DFT results

DD-r²SCAN predicts that C on O's site next to N on O's site in monoclinic HfO2 in P21/c (in its lowest form at each charge) (remark: not checked against measurements) has a lowest principal value of the elastic dipole (positive if it expands the crystal) (charge +1, Fermi level at the valence band top) of -5.4 eV, a middle principal value of the elastic dipole (positive if it expands the crystal) (charge +1, Fermi level at the valence band top) of 1.9 eV and a highest principal value of the elastic dipole (positive if it expands the crystal) (charge +1, Fermi level at the valence band top) of 4.5 eV.
r²SCAN on r²SCAN+rVV10 geometries gives one Ar atom in OSG (SiCOH) with a Si-CH2-Si to Si-O-Si ratio of 1:3 (Si32C16O48H32 cell) (deepest energy well in a single cell, centered 3.32 Å from the closest atom of the undisturbed matrix, with a closest contact of 3.33 Å between Ar and H) (remark: not checked against measurements; the glass is a bond-switching model) a solution energy (from the free gas, negative if bound) of -0.08 eV.
r²SCAN+rVV10 predicts that wurtzite GaN with Sc on 33.3% of the cation sites ((0001) film at -1% biaxial strain, one quasi-random Ga32Sc16N48 cell) (remark: not checked against measurements) has a longitudinal sound speed along c at open circuit of 7.31 km/s.
r²SCAN+rVV10 predicts that m-ZrO2(-111), clean before modification, with 1.5 O nm⁻² converted to 2 Br each (cell area 1.33 nm²) has a highest occupied level of the slab (relative to vacuum) of -6.99 eV and a lowest unoccupied level of the slab (relative to vacuum) of -3.53 eV.
r²SCAN gives In_Mo at the (112) CTB in Mo in Im-3m (remark: not checked against measurements) a segregation energy (on the site nearest the fault plane, negative if bound) of -0.197 eV and a segregation energy (on the lowest site near the fault, negative if bound) of -0.200 eV.
rev-vdW-DF2 predicts that the reaction 13 Al(CH3CH(CH2)CH3)3(g) + 3 TiBr4(g) → Ti3Al(s) + 12 Al(CH3CH(CH2)CH3)2Br(g) + 15/2 CH3CH(CH3)CH3(g) + 15/2 CH3C(CH2)CH3(g) (remark: this method missed its lab check, putting depositions too far uphill) has an electronic reaction energy of -0.94 eV, a reaction free energy with each gas at 1 bar (200 °C) of -9.91 eV, a reaction free energy with each gas at 1 bar (300 °C) of -11.71 eV and a reaction free energy with each gas at 1 bar (400 °C) of -13.47 eV.
HSE06 (relaxed in HSE06) gives the nitrogen-on-oxygen substitutional defect in InGaZnO4 (amorphous) (O site, original bond lengths 2.02 Å (Ga) and 2.11, 2.16, 2.29 Å (In), Fermi energy at the CBM, relative to ½N2 and ½O2) (remark: a learned potential made the glass; not checked against measurements, and a related check on crystals missed; one site in one model) a formation energy (charge 0) of 5.11 eV and a formation energy (charge -1) of 3.92 eV.
HISS gives O-deficient site (V_O) with added N close to the a-Al2O3/a-InGa3Zn2O8 interface (in the amorphous InGa3Zn2O8, 0.8 Å away from interface 2) (remark: one site in one model; a metastable level in HSE06; includes a wider rearrangement of the stack; the same calculation in HSE06 missed its lab check) a transition level above valence band of amorphous InGa3Zn2O8 (+3/+2) of 2.30 eV and a transition level above valence band of amorphous InGa3Zn2O8 (+2/+1) of 1.72 eV.
PBEsol + non-self-consistent spin-orbit coupling on rescaled r²SCAN geometries predicts that a free-standing 0.62 nm thick (001) film of Ru2Si in Pnma (10 atomic layers, both faces Si-terminated and cut 0.24 Å above the next Ru layer, 300 K, current along [010]) (remark: not checked against measurements) has a ballistic conductance per width of 4.99 G₀/nm, a ballistic conductance per cross-sectional area of 0.630 ×10¹⁵ S/m², a ratio to the bulk's ballistic conductance per area of 0.865 and a ratio to the bulk's conductivity (at the same constant relaxation time) of 0.692.
PW6B95-D3(BJ)//ωB97X-D3(BJ) predicts that the reactant complex of the gas-phase reaction Al(CH3CH(CH3)O)(CH3)2 + Si(OCH3)(OSiH3)3 → Al(CH3CH(CH3)O)(CH3O)(CH3) + Si(CH3)(OSiH3)3 (singlet; second reactant: a molecular model of a methoxy group; surface modeled: silica) (remark: not checked against measurements) has an enthalpy at 298 K relative to the separated reactants of -108.9 kJ/mol.
HSE06 on r²SCAN+rVV10 geometries predicts that Be-substituted polar orthorhombic Hf0.5Zr0.5O2 with Be on 9.38% of cation sites and 4.69% of the O sites vacant to compensate it (cell and ions relaxed to zero stress, single Zr15Hf14Be3O61 SQS cell) (remark: not checked against measurements) has a calculated band gap (counting any defect levels) of 5.5 eV.
RPBE-D3//r²SCAN+rVV10 gives W(CO)6 adsorbed on amorphous Si3N4 with 4.3 NH2 and 4.3 NH per nm² (non-dissociative adsorption, θ = 0.86 nm⁻²) (remark: not checked against measurements; one small patch, and a learned potential made the glass; the surface is metastable, as it has a lower form; at best metastable, as a reacted form is lower in r2SCAN+rVV10) an adsorption energy (negative if bound) of -0.61 eV.
ωB97X-D3(BJ) gives the product complex for the gas-phase abstraction reaction WCl6 + CH3 → WCl5 + CH3Cl (spin multiplicity 2) an entropy at 298 K and 1 bar relative to the separated reactants of -107.7 J/(mol K), a total Hirshfeld charge on the first reactant's atoms of -0.15 e and a net spin population on the first reactant's atoms of 1.00.
r²SCAN+rVV10 on rescaled r²SCAN geometries predicts that one carbon atom captured by a single vacancy in Ir in Fm-3m (relative to the vacancy-free host, C adjacent to 5 Ir, CH4 as C source and H2 as by-product) (remark: not checked against measurements) has a solution energy (without zero-point energy) of 4.68 eV and a solution energy (with zero-point energy from r2SCAN) of 4.12 eV.
ωB97X-D3(BJ) predicts that the gas-phase oxidative addition Rh(C2H4)(acac) + SiH2Cl2 → RhH(SiHCl2)(C2H4)(acac) (acac: acetylacetonate) (remark: the bond is only partly broken in the product) has a reaction entropy at 298 K and 1 bar of -181.4 J/(mol K) and a zero-point contribution to the reaction enthalpy of 8.2 kJ/mol.
r²SCAN+rVV10 predicts that initially bare Si0.5Ge0.5(100), with buckled dimers (p(2×2)), after adsorbing 13.1 Br per nm² (cell area 1.23 nm²) (remark: a rebuilt layer, which a real surface needn't reach; one random arrangement of the alloy) has a mean Bader charge (added Br bonded to 1 Si) of -0.67 e and a mean Br-Si bond length (added Br bonded to 1 Si) of 2.219 Å.